Computed values

formula; case; functional; remark; result
non-crystalline SiO2 with 4.1 surface OH groups per square nanometer; "reaction toluidine → C7H8N* + H* (by N-H scission, opening one of the surface's Si-O bonds; toluidine = p-toluidine), 1.45 nm² supercell"; ωB97M-V//r2SCAN+rVV10; "r2SCAN+rVV10 missed its lab check on barriers; one patch of a glass that a learned potential made; the slab has a lower form"; "surface reaction barrier starting from the adsorbed state 1.53 eV; ETS − E(separated reactants) 0.34 eV"
bare Ru(0001) surface; "reaction Ru(EtCp)(NC4H4) → C11H12NRu* + H* (by C-H scission; Ru(EtCp)(NC4H4) = (ethylcyclopentadienyl)(pyrrolyl)ruthenium), 1.01 nm² supercell"; rev-vdW-DF2//r2SCAN+rVV10; "r2SCAN+rVV10 missed its lab check on barriers; crowded by its periodic images; the adsorbed molecule has a nearly broken bond"; surface reaction barrier starting from the adsorbed state 0.86 eV
p(2×2) asymmetric-dimer structure of clean Si(100); reaction AsH3 → AsH2* + H*, 1.18 nm² supercell; r2SCAN+rVV10; "this method missed its lab check on barriers; a lower path may exist"; "surface reaction barrier starting from the adsorbed state 0.25 eV; ETS − E(separated reactants) -0.75 eV"
otherwise clean GaN(10-10); reaction H* + H* → H2(g) (recombinative desorption) at two bonded surface atoms (Al-H and N-H), 1.32 nm² cell; RPBE//r2SCAN+rVV10; r2SCAN+rVV10 missed its lab check on barriers; "activation energy 1.87 eV; reverse reaction barrier relative to the adsorbed product state 0.49 eV"
adsorbate-free AlN(11-20); "reaction NH3(g) → NH2* + H* (dissociative adsorption; NH2 goes to the Al atom and H to the N atom) at two bonded surface atoms (bare Al and bare N), 1.07 nm² surface cell"; r2SCAN+rVV10; this method missed its lab check on barriers; "barrier height referenced to the adsorbed state 1.29 eV; saddle-point energy relative to the separated reactants -0.70 eV; reverse reaction barrier 0.91 eV"
monoclinic HfO2(-111) with hydroxyl coverages of 2.3 OH/nm² (terminal) and 2.3 OH/nm² (bridging); "reaction O-Hf(NEt2)3* + H2O → O-Hf(NEt2)2(OH)* + HNEt2 (co-reactant's ligand exchange; following O-H* + Hf(NEt2)4 → O-Hf(NEt2)3* + HNEt2; the grafted Hf is bonded to two O of the surface), 1.31 nm² surface cell"; RPBE//r2SCAN+rVV10; "r2SCAN+rVV10 missed its lab check on barriers; a higher saddle may lie on the way; the barrier may be largely the molecule's release from another site"; "barrier height referenced to the adsorbed state 1.52 eV; saddle-point energy relative to the separated reactants 1.02 eV; reverse reaction barrier relative to the adsorbed product state 1.10 eV"
Ge(110) surface with all other surface sites capped by H; reaction Al(CH3)3(g) → Al(CH3)2* + CH3* (dissociative adsorption) at two bonded surface atoms (bare Ge and bare Ge), 1.36 nm² surface cell; rev-vdW-DF2//r2SCAN+rVV10; "r2SCAN+rVV10 missed its lab check on barriers; the saddle may be that of another motion"; "barrier height referenced to the adsorbed state 0.09 eV; saddle-point energy relative to the separated reactants -0.49 eV; reverse reaction barrier 1.03 eV; effective energy barrier (largest climb from any state to any later state on the path) 0.09 eV"
otherwise H-covered Si(110); reaction SiHCl3(g) → SiHCl2* + Cl* (dissociative adsorption) at two bonded surface atoms (bare Ge and bare Ge), 1.25 nm² cell; HSE06-D3(BJ)//r2SCAN+rVV10 with a CCSD(T) cluster correction; r2SCAN+rVV10 missed its lab check on barriers; "barrier height referenced to the adsorbed state 0.52 eV; saddle-point energy relative to the separated reactants 0.08 eV; reverse reaction barrier 1.85 eV; effective energy barrier (largest climb from any state to any later state on the path) 0.52 eV"
TiN (100), bare; "reaction [C4H9O3P]H* + Ru(EtCp)2 → [C4H9O3P]Ru(EtCp)* + EtCpH (Ru(EtCp)2 = bis(ethylcyclopentadienyl)ruthenium) at a full inhibitor layer of butylphosphonic acid (bound by BuPO3H2 → PC4H10O3* + ½ H2; 5.6 per nm²), 1.78 nm² supercell"; rev-vdW-DF2//r2SCAN+rVV10; "not checked against measurements; from a constrained structure, not a true saddle; its electronic state is in doubt"; surface reaction barrier starting from the adsorbed state 9.50 eV
NH2/NH-terminated a-Si3N4 (4.3 NH2 nm⁻², 4.3 NH nm⁻²); etch step (*N)3Si(NH2) + H2O(g) → (*N)3Si(OH) + NH3(g) (H2O replacing NH2), at the Si atom initially coordinated to four N atoms at 1.73, 1.73, 1.79 and 1.79 Å, breaking the 1.73 Å bond, 1.16 nm² supercell; rev-vdW-DF2//r2SCAN+rVV10; "r2SCAN+rVV10 missed its lab check on barriers; its edge-sharing tetrahedra may be unusually reactive; one patch of a glass that a learned potential made; one site of one small amorphous model; the surface is metastable, as it has a lower form"; "E_act (adsorbed reactants → TS) 1.28 eV; relative TS energy (separated reactants = 0) 0.56 eV; activation energy of the reverse reaction starting from the adsorbed products 1.40 eV"
Cu2O(100) with 5.6 bridging OH per nm² (a model of copper's native oxide); "reaction HfCp(NMe2)3 → Hf(C5H5)(NMe2)2* + NMe2* (with further changes of bonds; HfCp(NMe2)3 = (cyclopentadienyl)tris(dimethylamido)hafnium), 1.43 nm² cell"; optB88-vdW//r2SCAN+rVV10; "r2SCAN+rVV10 missed its lab check on barriers; a lower path may exist"; "surface reaction barrier starting from the adsorbed state 0.73 eV; ETS − E(separated reactants) -0.53 eV"
non-crystalline Al2O3 with 7.2 surface OH groups per square nanometer; reaction SnCl4 → SnCl3* + Cl*, 1.11 nm² supercell; optB88-vdW//r2SCAN+rVV10; "r2SCAN+rVV10 missed its lab check on barriers; one patch of a glass that a learned potential made; other bonds change too; the slab has a lower form"; "surface reaction barrier starting from the adsorbed state 0.52 eV; ETS − E(separated reactants) -0.98 eV"
bare W(110) surface; reaction SiH2(NEt2)2 → SiH2(NEt2)* + NEt2* (SiH2(NEt2)2 = bis(diethylamino)silane), 1.13 nm² supercell; RPBE//r2SCAN+rVV10; "r2SCAN+rVV10 missed its lab check on barriers; crowded by its periodic images"; "surface reaction barrier starting from the adsorbed state 0.35 eV; ETS − E(separated reactants) -1.02 eV"
model Ru native oxide: disordered RuO2 overlayer on Ru(0001), 3.8 OH per nm²; reaction WF6 → WF5* + F* (with further changes of bonds), 1.57 nm² supercell; optB88-vdW//r2SCAN+rVV10; "r2SCAN+rVV10 missed its lab check on barriers; includes a rearrangement of the surface; its electronic state is in doubt; one patch of a glass that a learned potential made"; surface reaction barrier starting from the adsorbed state 0.53 eV